{"compound": "the gas-phase abstraction Ti(N(CH3)2)3Cp + H → Ti(CH3NCH2)(N(CH3)2)2Cp + H2", "method": "ωB97X-D3(BJ)", "Hirshfeld charge q(Ti) in the first product [e]": 0.32, "newly formed H–H bond length in the second product [Å]": 0.76, "H–H Mayer bond order (newly formed bond, second product)": 1.00}
{"compound": "gas-phase abstraction pathway from TiF4 + SiCl3 to TiF3 + SiCl3F", "method": "ωB97X-D3(BJ)", "Hirshfeld charge q(Ti) in the first product [e]": 0.78, "r_Si–F (new bond in product 2) [Å]": 1.58, "MBO of the newly formed Si–F bond in product 2": 1.18, "Hirshfeld charge on Si in the second product [e]": 0.42}